DFT results

## Si dangling bond (three O back bonds) near the SiO2/Si(001) interface (model 3), 3.6 Å into the amorphous SiO2 from interface 2, total charge 0, reaction: Si-H + NH3 → Si-NH2 + H2
DFT-HSE06 results
remark: one path at one site in one model; an end point may not be fully relaxed; the reactants have a lower arrangement; not checked against measurements
Ea,fwd: 1.41 eV

## a C dangling bond (backed by three Si, a C adatom over a second-layer C) near the interface of SiO2 on the polar faces of 4H-SiC, 0.5 Å into the amorphous SiO2 from interface 1, the Si face, (0001), of 4H-SiC against SiO2, total charge +1, reaction: among the atoms of C-H + H in a bond of the channel, a step that breaks C-H, Si-C and Si-H and forms C-Si and C-H
DFT-r2SCAN results
remark: one path at one site in one model; a more direct path may be much lower; the same calculation in HSE06 missed its lab check
Ea,fwd: 0.91 eV
reverse energy barrier: 3.47 eV

## a Si dangling bond (backed by three O) near the interface of SiO2 on Si0.75Ge0.25(110) strained to Si, 4.3 Å into the amorphous SiO2 from interface 2, total charge 0, reaction: Si-H + H′2 → Si-H′ + HH′
r2SCAN+rVV10 results
remark: one path at one site in one model; the same calculation in HSE06 missed its lab check
Ea,fwd: 2.50 eV
reverse energy barrier: 2.41 eV
reaction energy: 0.09 eV